Calculated properties

a-As2Se3, reaction Se-Se + H2 → Se-H + H-Se of one molecule with one Se-Se bond, at one 2.36 Å bond picked as typical, with the attacked Se bonded to 1 Se and 1 As, and the leaving Se to 1 Se and 1 As at an angle of 108° to the bond, with the molecule beside it, before it reacts by r2SCAN+rVV10 (remark: a learned potential made the glass) -> distance from the attacked Se to the leaving Se 2.38 Å, distance from the attacked Se to the molecule's attacking H 2.90 Å, distance from the molecule's attacking H to the transferred H 0.75 Å, distance from the leaving Se to the transferred H 3.19 Å